{"formula": "Cr2CoC", "sg": "Pnma", "case": "(010) surface, 9.7 Å film", "xc": "PBEsol", "work function Φ [eV]": 3.7}
{"formula": "La2Cu4Ga3Sn", "sg": "P-4m2", "xc": "r2SCAN+SOC", "average DOS within approximately ±0.4 eV of the Fermi level [states/eV per atom]": 0.503}
{"formula": "Sc2RhPd(110)", "sg": "P4/mmm, #123", "case": "11.3 Å thick film", "xc": "WC", "work function Φ [eV]": 3.9}
{"formula": "BaO", "sg": "P63/mmc", "case": "(10-10) surface, 11.7 Å film", "xc": "r2SCAN", "specific surface energy [J/m2]": 0.5}
{"formula": "Ba2IrO3(010)", "sg": "Immm, #71", "case": "6.0 Å thick film", "xc": "SG4", "remark": "doubtful: it includes the strain energy of another functional's geometry", "specific surface energy [J/m2]": 1.2}
{"formula": "B1 uranium monoarsenide(001)", "case": "11.4 Å thick film", "xc": "PBEsol", "nearest-neighbor distance averaged over all atoms [angstrom]": 2.805, "film thickness measured between the outermost atomic centers [angstrom]": 8.927, "shortest interatomic contact [angstrom]": 2.763}
{"formula": "Sc2Pt3Sn", "sg": "P-3m1, #164", "xc": "PBEsol", "average DOS within approximately ±0.4 eV of the Fermi level [states/eV per atom]": 0.495}
{"formula": "In2TeSe", "sg": "P-6m2, #187", "case": "zinc incorporated on the indium sublattice (Zn(In)) (next to 1 In and 3 Te), on 1 of 16 sublattice sites", "xc": "N12", "remark": "doubtful: it includes the strain energy of another functional's geometry", "substitutional energy [eV]": 0.5}
{"formula": "rock-salt titanium(III) nitride", "sg": "Fm-3m, #225", "case": "lanthanum incorporated on the titanium sublattice (La(Ti)), on 1 of 27 sublattice sites", "xc": "HSE06", "substitutional energy [eV]": 4.7}
{"formula": "Co6BSi2", "sg": "P-62m", "xc": "LDA", "remark": "doubtful", "volume [Å³ per atom]": 10}
{"formula": "HfTi3O8", "sg": "Cm, #8", "case": "antimony incorporated on the titanium sublattice (Sb(Ti)) (site 2 of 3), on 1 of 9 sublattice sites", "xc": "HSE06", "calculated largest spacing between adjacent energy levels near the Fermi level [eV]": 3.859, "calculated electronic gap between occupied and empty levels [eV]": 0.090, "total spin magnetic moment of the cell [μB]": 1, "maximum atom-resolved spin moment [μB]": 0.186}
{"formula": "Ti4Nb4Ir(110)", "sg": "I4/mmm, #139", "case": "13.6 Å thick film", "xc": "vdW-DF2", "average DOS within approximately ±0.2 eV of the Fermi level [states/eV per atom]": 1.363}
{"formula": "TaNi3(0001)", "sg": "R-3m, #166", "case": "12.8 Å thick film", "xc": "r2SCAN+rVV10", "specific surface energy [J/m2]": 2.7}
{"formula": "Mg5HfAg4(110)", "sg": "P4/mmm, #123", "case": "4.5 Å thick film", "xc": "r2SCAN", "remark": "doubtful", "average DOS within approximately ±0.2 eV of the Fermi level [states/eV per atom]": 0.640}
{"formula": "Ag9Cu", "sg": "P4/m", "xc": "SCAN+rVV10", "average DOS within approximately ±0.2 eV of the Fermi level [states/eV per atom]": 0.260}
{"formula": "BaInGe(11-20)", "sg": "P3m1, #156", "case": "6.8 Å thick film", "xc": "PET-OMat-S (machine-learned potential)", "specific surface energy [J/m2]": 0.5}